First-principles data

Task: estimate the GGA-PBEsol result for the (001) surface plane of Al2CoPt in #4 (film 14.2 angstroms in thickness).
Answer: work function φ 4.7 eV

Q: What does GGA-PBE give for the (100) surface plane of HfPtSi2 in #31 (film 8.2 angstroms in thickness)?
A: The work function φ is 4.3 eV.

Task: estimate the GGA-PBEsol result for the (10-10) surface plane of Ag4Sb2Sr in #166 (film 6.8 angstroms in thickness).
Answer: work function φ 4.3 eV

Q: What does GGA-PBE give for Bi_Ge in a sheet of GeSe2 (on 1 of 12 sublattice sites)?
A: The work function φ is 5.7 eV.

Q: What does GGA-PBEsol give for the (11-20) surface plane of ordered TiSi0.5Ge0.5 in #187 (film 5.2 angstroms in thickness)?
A: The work function φ is 3.9 eV.

Q: What does LDA give for the (11-20) surface of RuNiAl4 in R-3m (6.1 Å film)?
A: The work function φ is 4.6 eV.

Q: What does LDA give for a (11-20)-oriented film of Bi (≈12 Å thick, Bi → In substitution at the outermost Bi sites)?
A: The work function φ is 3.8 eV.

Task: estimate the GGA-PBEsol result for Ag substituting for Cr in a sheet of CrSiTe3 (1 in 6).
Answer: work function φ 4.9 eV

Task: estimate the LDA result for the (11-20) surface plane of hexagonal MoP (film 6.4 angstroms in thickness).
Answer: work function φ 4.8 eV

Q: What does WC give for the (111) surface plane of Cu2Ni in #225 (film 6.3 angstroms in thickness) (remark: doubtful)?
A: The work function φ is 4.6 eV.

Task: estimate the GGA-PBE result for the (100) surface plane of AlCo in #59 (film 6.7 angstroms in thickness).
Answer: work function φ 4.4 eV

Task: estimate the GGA-PBEsol result for Vac_B× in a sheet of Al2BN3 (periodic cell with 24 atoms) (remark: doubtful).
Answer: work function φ 5.3 eV